Computed values

At the r2SCAN level, LaRh2SbAs [P4/nmm] shows a formation energy of -1.05 eV per atom.

According to mBEEF, tetragonal ScGeO [P4/nmm, No. 129] has a density of states within about 0.2 eV of the Fermi level of 0.191 states/eV per atom.